First-principles data

Within GFN1-xTB (tight binding), PbSi3Ge4 [Pm] is found to have a Debye temperature derived from elastic moduli of 275.8 K.